Simulation summary

Task: estimate the DFT (PBE) result for thortveitite-type Cd$_{2}$As$_{2}$O$_{7}$ (C2/m, no. 12).
Answer: energy of formation -1.22 eV/atom

Q: What does DFT (r2SCAN) give for the rubidium lithium cadmium sulfide RbLiCd$_{3}$S$_{4}$ (Cm, no. 8)?
A: The energy of formation is -1.03 eV/atom.

Task: estimate the r2SCAN+U result for the chromium uranium oxide Cr$_{2}$UO$_{6}$ (P-31m, no. 162).
Answer: energy of formation -2.83 eV/atom

Q: What does r2SCAN+rVV10 give for Zr$_{2}$NCl (P-3m1, no. 164)?
A: The energy of formation is -1.79 eV/atom.

Q: What does r2SCAN+D4 give for C2N2S4 (C2)?
A: The energy of formation is 0.42 eV/atom.

Q: What does r2SCAN+U give for Co$_{2}$Si$_{5}$O$_{12}$ (I222, no. 23)?
A: The energy of formation is -2.70 eV/atom.

Task: estimate the r2SCAN+rVV10 result for the rubidium copper chloride Rb$_{3}$Cu$_{2}$Cl$_{7}$ (Ccce, no. 68).
Answer: energy of formation -1.59 eV/atom

Task: estimate the DFT (r2SCAN) result for NpZrCN (P4/nmm, no. 129).
Answer: energy of formation -1.26 eV/atom

Task: estimate the DFT (r2SCAN) result for the cesium copper selenide CsCuSe$_{3}$ (P-1, no. 2).
Answer: energy of formation -0.54 eV/atom

Q: What does r2SCAN+rVV10 give for Tl$_{4}$BiO$_{2}$F$_{3}$ (P4/nmm, no. 129)?
A: The energy of formation is -1.52 eV/atom.

Q: What does DFT (PBE) give for Al$_{2}$Zr$_{2}$O$_{5}$S$_{2}$ (I4/mmm, no. 139)?
A: The energy of formation is -2.66 eV/atom.

Task: estimate the DFT (r2SCAN) result for intermetallic YRuAl$_{3}$ (Pm-3m, no. 221).
Answer: energy of formation -0.64 eV/atom

Task: estimate the DFT (PBEsol) result for intermetallic Ti$_{3}$Ru (Fm-3m, no. 225).
Answer: energy of formation -0.28 eV/atom

Q: What does DFT (r2SCAN) give for NaZnBi (P63/mmc)?
A: The energy of formation is -0.26 eV/atom.

Q: What does r2SCAN+rVV10 give for Ge$_{4}$AsTe$_{5}$ (C2/m, no. 12)?
A: The energy of formation is -0.01 eV/atom.

Q: What does r2SCAN+rVV10 give for the rubidium chromium arsenide RbCr$_{3}$As$_{3}$ (P2$_{1}$/m, no. 11)?
A: The energy of formation is -0.29 eV/atom.

Q: What does r2SCAN+rVV10 give for intermetallic Cs$_{3}$Ag$_{3}$Bi$_{2}$ (Cmcm, no. 63)?
A: The energy of formation is -0.31 eV/atom.

Task: estimate the r2SCAN+rVV10 result for Ge3As3Te2 (R-3m).
Answer: energy of formation -0.02 eV/atom

Task: estimate the r2SCAN+rVV10 result for AgSbI6 (P-31c).
Answer: energy of formation -0.14 eV/atom

Task: estimate the DFT (r2SCAN) result for the gadolinium rhodium boride Gd$_{2}$Rh$_{6}$B (Fm-3m, no. 225).
Answer: energy of formation -0.71 eV/atom

Q: What does r2SCAN+D4 give for ordered TeI$_{0.75}$Cl$_{0.25}$ (P-1, no. 2)?
A: The energy of formation is -0.15 eV/atom.

Q: What does DFT (PBEsol) give for Mo3O7 (I-4m2)?
A: The energy of formation is -1.93 eV/atom.

Q: What does DFT (r2SCAN) give for the titanium manganese silicide TiMnSi (P-62m, no. 189)?
A: The energy of formation is -0.67 eV/atom.

Q: What does DFT (PBE) give for NbO(PO4) (P4/nmm)?
A: The energy of formation is -2.46 eV/atom.

Q: What does DFT (PBE) give for intermetallic Ta$_{3}$Rh$_{4}$Al (P4/mmm, no. 123)?
A: The energy of formation is -0.64 eV/atom.

Q: What does r2SCAN+rVV10 give for Ruddlesden-Popper K$_{3}$Zn$_{2}$F$_{7}$?
A: The energy of formation is -2.90 eV/atom.

Q: What does r2SCAN+U give for the magnesium iron oxide Mg$_{7}$Fe$_{3}$O$_{10}$ (C2/m, no. 12)?
A: The energy of formation is -2.53 eV/atom.

Task: estimate the DFT (r2SCAN) result for Cs3AgCl4 (C2).
Answer: energy of formation -1.84 eV/atom

Q: What does r2SCAN+U give for Li3Cr2VO6 (C2/m)?
A: The energy of formation is -2.43 eV/atom.

Q: What does DFT (r2SCAN) give for the sodium palladium carbide Na$_{2}$PdC$_{2}$ (P4/mmm, no. 123)?
A: The energy of formation is 0.03 eV/atom.

Q: What does DFT (r2SCAN) give for BePO$_{2}$F$_{3}$ (Ima2, no. 46)?
A: The energy of formation is -2.91 eV/atom.

Q: What does DFT (r2SCAN) give for the nickel iron sulfide NiFeS$_{4}$ (P2$_{1}$/c, no. 14)?
A: The energy of formation is -0.46 eV/atom.